Calculated properties

| Formula | Space group | lab value | Functional | Remark | Formation energy from the elements [eV/atom] |
|---|---|---|---|---|---|
| Sc3Ir2Co | Cmmm | - | r2SCAN | - | -0.9 |
| Ti4AuAsN2 | P-6m2 | - | rev-vdW-DF2 | doubtful: it includes the strain energy of another functional's geometry | -1.3 |
| Au2Zn3 | Fdd2 | - | HSE06 | doubtful: it includes the strain energy of another functional's geometry | -0.2 |
| BaCaPt | P4/nmm | - | BEEF-vdW | doubtful: it includes the strain energy of another functional's geometry | -0.7 |
| PdAu3Al | C2/m | - | r²SCAN+D3(BJ)-ATM | doubtful: it includes the strain energy of another functional's geometry | -0.3 |
| CaPtGa2 | Cmcm | - | BEEF-vdW | doubtful: it includes the strain energy of another functional's geometry | -0.7 |
| TiP2O6F2 | P-3m1 | - | r²SCAN+D3(BJ) | - | -2.8 |
| Ta3Al | Cmcm | Ta3Al (phase not stated): formation enthalpy = -37.2 kJ/mol (298 K, Knudsen effusion mass spectrometry) | SevenNet-l3i5 (machine-learned potential) | - | -0.1 |